First-principles data

[PBEsol] WTa2Ge2 in P4/mbm, #127: bulk elastic modulus = 219 GPa